{"compound": "additional lanthanum atom in the amorphous W50Si20N30 matrix", "system": "relaxed from the largest voids, site-averaged", "method": "r2SCAN", "remark": "a learned potential made the glass", "QTAIM charge of La at the saddle point of the hop with the smallest migration barrier [e]": 1.45, "QTAIM atomic volume of La at the saddle point of the hop with the smallest migration barrier [Å^3]": 19.3, "La magmom at the transition state of the easiest hop [μB]": 0, "d_min(La–X), X = any atom, at the lowest-energy-barrier saddle point [Å]": 2.43}
{"compound": "additional lanthanum atom in the amorphous Ta3N5 matrix", "system": "in charge state +3, mean value across supercells", "method": "r2SCAN", "remark": "a learned potential made the glass", "Bader net charge qB of La at the top of the migration barrier [e]": 1.90, "total magnetisation at the diffusion saddle point [μB]": 0.0, "minimum La–neighbour separation at the saddle point of the migration path [Å]": 2.29, "E_strain of the glass (transition state of migration) [eV]": 6.71}
{"compound": "additional lanthanum atom in the amorphous ZrSiO4 matrix", "system": "charge +3 e, most stable site in each amorphous cell, cell-averaged", "method": "r2SCAN", "remark": "a learned potential made the glass", "QTAIM charge of La [e]": 2.30, "total magnetic moment [μB]": 0.0}